DFT results

With PBEsol+DMFT at 600 K with a fixed double counting, paramagnetic, we obtain for Zr3Co3GeSi2 (P-62m) (double counting: fixed, bands: pbesol, kelvin: 600) a paramagnetic DMFT band gap of 0.0 eV, a m*/m_band (DMFT) of 1.56, a DMFT Sommerfeld coefficient Cel/T per formula unit of 32.0 mJ/(mol K²), a largest persistent on-site moment along one axis in the paramagnetic DMFT solution of 0.44 μB and a largest instantaneous local magnetic moment along one axis from DMFT of 1.50 μB.

With r²SCAN, we obtain for Ga6PdCr5 (Immm, #71) an atomic volume of 14.7 Å³/atom.